Calculated properties

crystal  symmetry  functional  atomic volume [Å^3/atom]
CaMnO2  C2/m, no. 12  PBE  12.5